Relaxed structures from a DFT study of these cases:
- H2 adsorbed on a full inhibitor layer of trimethoxy(propyl)silane (bound by Si(nPr)(OMe)3 → SiC6H15O3* + ½ H2; 1.8 per nm²) on bare Pt(111)
- the reaction C6H15O3Si* + H2 → Si(nPr)(OMe)3 + H* at a full inhibitor layer of trimethoxy(propyl)silane (bound by Si(nPr)(OMe)3 → SiC6H15O3* + ½ H2; 1.8 per nm²) on bare Pt(111)

They can include metastable forms and reference structures, such as a clean host or a free molecule. Learned potentials proposed many of the starting structures, and made any amorphous part.

A slab (C12H31O6Pt100Si2), relaxed in r2SCAN+rVV10 with the first 50 atoms held:
151
Lattice="13.878 0 0 -6.939 12.0187 0 0 0 30" pbc="T T F"
Pt 0 1.602 6
Pt 2.776 1.602 6
Pt 5.551 1.602 6
Pt 8.327 1.602 6
Pt 11.102 1.602 6
Pt -1.388 4.006 6
Pt 1.388 4.006 6
Pt 4.163 4.006 6
Pt 6.939 4.006 6
Pt 9.715 4.006 6
Pt -2.776 6.41 6
Pt 0 6.41 6
Pt 2.776 6.41 6
Pt 5.551 6.41 6
Pt 8.327 6.41 6
Pt -4.163 8.814 6
Pt -1.388 8.814 6
Pt 1.388 8.814 6
Pt 4.163 8.814 6
Pt 6.939 8.814 6
Pt -5.551 11.217 6
Pt -2.776 11.217 6
Pt 0 11.217 6
Pt 2.776 11.217 6
Pt 5.551 11.217 6
Pt 1.388 0.801 8.266
Pt 4.163 0.801 8.266
Pt 6.939 0.801 8.266
Pt 9.715 0.801 8.266
Pt 12.49 0.801 8.266
Pt 0 3.205 8.266
Pt 2.776 3.205 8.266
Pt 5.551 3.205 8.266
Pt 8.327 3.205 8.266
Pt 11.102 3.205 8.266
Pt -1.388 5.609 8.266
Pt 1.388 5.609 8.266
Pt 4.163 5.609 8.266
Pt 6.939 5.609 8.266
Pt 9.715 5.609 8.266
Pt -2.776 8.012 8.266
Pt 0 8.012 8.266
Pt 2.776 8.012 8.266
Pt 5.551 8.012 8.266
Pt 8.327 8.012 8.266
Pt -4.163 10.416 8.266
Pt -1.388 10.416 8.266
Pt 1.388 10.416 8.266
Pt 4.163 10.416 8.266
Pt 6.939 10.416 8.266
Pt 2.773 0 10.511
Pt 5.554 0.009 10.513
Pt -1.383 2.399 10.503
Pt 1.399 2.384 10.503
Pt 4.167 2.393 10.529
Pt 6.932 2.392 10.506
Pt 9.732 2.394 10.501
Pt -2.764 4.825 10.533
Pt 0.017 4.806 10.512
Pt 2.792 4.794 10.503
Pt 5.552 4.803 10.503
Pt 8.323 4.795 10.493
Pt -4.131 7.196 10.549
Pt 1.385 7.194 10.502
Pt 4.176 7.222 10.49
Pt 6.954 7.211 10.491
Pt -5.532 9.605 10.496
Pt -2.762 9.621 10.523
Pt -0.005 9.605 10.505
Pt 2.791 9.619 10.504
Pt 5.565 9.636 10.543
Pt 1.417 12.005 10.505
Pt 6.925 12.001 10.539
Pt -1.391 7.202 10.568
Pt 4.187 12.009 10.571
Pt 0.027 1.6 12.778
Pt 2.753 1.625 12.84
Pt 5.601 1.626 12.848
Pt 8.324 1.608 12.77
Pt 11.12 1.612 12.809
Pt -1.369 3.988 12.767
Pt 1.415 3.993 12.788
Pt 4.186 4.017 12.797
Pt 6.951 4.004 12.791
Pt 9.717 4.005 12.755
Pt 0.031 6.386 12.818
Pt 2.813 6.392 12.765
Pt 5.572 6.394 12.782
Pt 8.326 6.394 12.773
Pt -4.172 8.815 12.789
Pt -1.369 8.824 12.816
Pt 1.414 8.799 12.752
Pt 4.181 8.777 12.776
Pt 6.957 8.784 12.775
Pt -5.547 11.206 12.777
Pt -2.771 11.193 12.812
Pt 0.02 11.218 12.763
Pt 2.778 11.202 12.822
Pt -2.789 6.398 12.998
Pt 5.577 11.189 12.998
H 4.17 0.82 13.692
C -2.741 6.175 15.075
H 4.488 8.693 15.101
C 5.721 11.257 15.083
H -2.385 5.138 15.171
H 9.02 5.777 15.23
O 0.037 6.491 15.238
H -4.561 8.329 15.203
H 6.938 9.479 15.178
O 2.829 11.176 15.233
H 6.521 11.996 15.227
O 11.032 1.572 15.314
O -1.295 8.795 15.277
H 1.684 7.751 15.449
H 9.013 2.088 15.462
H 10.175 3.42 15.509
H 2 6.005 15.551
H 1.111 10.118 15.551
H -1.264 10.806 15.63
Si -1.367 7.216 15.735
H -2.878 10.079 15.675
H 0.945 11.875 15.744
Si 4.167 11.991 15.741
C 9.99 2.4 15.848
C 9.798 6.3 15.807
C 1.307 6.799 15.834
C 6.135 9.949 15.769
C 1.594 11.017 15.938
C 5.037 8.928 16.028
C -1.833 9.935 15.957
C 9.334 7.714 16.116
H 5.457 7.988 16.393
H 8.32 7.713 16.522
H 6.607 10.213 16.727
H 9.884 5.741 16.751
H -3.89 8.201 16.844
H 4.31 9.289 16.761
H 9.993 2.356 16.94
H 1.205 6.846 16.921
H -1.742 9.799 17.036
H 1.787 10.919 17.008
O -1.357 7.294 17.373
O 4.058 11.928 17.379
H -1.302 5.213 17.617
H 12.107 1.593 17.916
H 12.917 0.034 18.174
C 11.953 0.55 18.212
C -1.43 6.137 18.193
H -2.398 6.104 18.698
H -0.642 6.186 18.947
H 11.583 0.524 19.236
